Pd4S (P-421c): calculated and measured properties

Lattice constant a: calculated: LDA 5.069 Å; PBEsol 5.1 Å; r²SCAN 5.15 Å; PBE 5.183 Å | expt.: 5.115 Å (tetragonal, Pd4Se type)
Formation energy: calculated: SevenNet-l3i5 (machine-learned potential) -0.177 eV/atom; rev-vdW-DF2 -0.214 eV/atom; PET-OMat-S (machine-learned potential) -0.181 eV/atom; PBEsol -0.239 eV/atom; OFR2 -0.194 eV/atom; r²SCAN+SOC -0.232 eV/atom; r²SCAN -0.218 eV/atom; PET-MAD-S 1.6 (machine-learned potential) -0.239 eV/atom; r²SCAN+rVV10 -0.228 eV/atom; rSCAN -0.22 eV/atom; mBEEF -0.18 eV/atom; revTPSS -0.166 eV/atom; HSE06 -0.344 eV/atom; TM -0.215 eV/atom | expt.: -16.5 kcal/mol, or -0.143 eV/atom (formation enthalpy, 298 K); -67 kJ/mol, or -0.139 eV/atom (formation enthalpy, 298 K)